Compound	Symmetry	System	Theory	Remark	Result	observed
orthorhombic MoTi₂Ge₂Si₄	C222	-	DFT-LDA	-	mean density of states in a window of roughly ±0.2 eV centred on EF 0.308 states/eV per atom	-
trigonal ordered Sn₀.₂₅Si₀.₇₅O₂	P3	-	hybrid DFT (HSE06)	-	E_form -2.51 eV atom⁻¹	-
hexagonal Ru₂Mo	P6₃/mmc	-	PET-OMat-S (machine-learned potential)	-	E_form 0.05 eV atom⁻¹	-
tetragonal GaPtLaAg₂	I4mm	-	DFT (r2SCAN)	-	ρλ figure of merit for c-axis transport 22.01 10⁻¹⁶ Ω m²	-
monoclinic Al₂RbKTe₄	P2/m	-	DFT-LDA	-	CBM effective mass 0.68 m0	-
tetragonal HfSc₂Mg	P4/mmm	-	MS1	-	calculated bandgap energy 0.00 eV	-
tetragonal SbSeO	I4/mmm	-	hybrid DFT (HSE06)	-	calculated Eg (direct) 0.624 eV; hole effective mass (harmonic mean over directions) 0.515 m0	-
monoclinic AgYSrSe₃	C2/m	-	hybrid DFT (HSE06)	-	calculated bandgap energy 1.58 eV	-
CoSb2-type IrN₂	-	+1.5% uniaxial deformation along [100]	hybrid DFT (HSE06)	-	cell parameter a 4.873 angstrom; lattice constant b 4.863 angstrom; unit-cell parameter c 4.839 angstrom; crystal density 13.44 g/cm^3; average nearest-neighbor distance ⟨dNN⟩ 1.621 angstrom; shortest N–neighbor distance in the first coordination shell 1.417 angstrom	-
tetragonal In₂Nb₅Ti	I4/mmm	-	DFT (PBEsol)	-	mean atomic volume 18.1 A^3/atom	-
rhombohedral Ga₂In₅P₅As₂	R3m	external pressure of 3 GPa	DFT (r2SCAN)	-	mean atomic volume 23.9 A^3/atom	-
trigonal AlAgSe₂	P3m1	-	DFT (PBEsol)	doubtful	average electronic part of the relative permittivity 10.11; n_avg (long-wavelength limit, mean over directions) 3.179	AlAgSe2 (chalcopyrite, I-42d): refractive index 2.47
monoclinic VScO₄	P2/c	-	DFT (r2SCAN)	doubtful: two programs disagree under PBEsol	static εr 63.2	-
LaYO3	P21/m	-	DFT (r2SCAN)	-	mean atomic volume 18.7 A^3/atom	-
Cs3AuIBr	Imm2	-	DFT (r2SCAN)	-	mean atomic volume 52.2 A^3/atom	-
cubic Ti₄RuBe₃	Im3̄m	-	PET-OMAD-S (machine-learned potential)	-	mean atomic volume 13.0 A^3/atom	-
tetragonal Pb₄S₂SeTe	P4mm	-	PET-MAD-S 1.6 (machine-learned potential)	-	E_form -0.62 eV atom⁻¹	-
monoclinic Ga₂Ag₂S₃Te	C2	-	hybrid DFT (HSE06)	-	minimum optical phonon frequency ω_min at the Γ point (imaginary modes negative) 33.72 cm-1	-
Ga5P4As	R3m	-	DFT (r2SCAN)	-	mean atomic volume 20.7 A^3/atom	-
rhombohedral AlSc₂Y₂N₅	R3m	+2% [11̄00] uniaxial strain, lateral dimensions fixed	hybrid DFT (HSE06)	without LO-TO splitting	highest Γ-point phonon frequency 672 cm-1	-
MgCd2ZnS4	P-42m	-	DFT-LDA	-	average electronic part of the relative permittivity 5.746; n_avg (long-wavelength limit, mean over directions) 2.397; extraordinary minus ordinary refractive index 0.013	-
rhombohedral ZrCaO₃	R3c	-	DFT (PBEsol)	-	bulk elastic modulus 154 GPa	ZrCaO3 (GdFeO3-type perovskite, Pnma): bulk modulus 154 GPa (isothermal, from high-pressure compression)
tetragonal ordered Mg₀.₄Hg₀.₆O	I4/mmm	-	DFT (PBEsol)	-	mean atomic volume 12.8 A^3/atom	-
monoclinic AlNiCo₂Nb₂	P2/m	-	vdW-DF-cx	-	calculated bandgap energy 0.00 eV	-